Calculated properties

Formula  Case  Method  Length of the new Si-N bond in the product [Å]
β-Si3N4(0001) with 6.0 NH2 and 6.0 NH per nm²  reaction N-Si(SiCl3)Cl2* + NH3 → N-Si(SiCl3)Cl(NH2)* + HCl (co-reactant's ligand exchange; following N-H* + Si2Cl6 → N-Si(SiCl3)Cl2* + HCl; the grafted Si is bonded to one NH of the surface; SiCl3 = trichlorosilyl), 1.50 nm² cell  r2SCAN+rVV10  1.70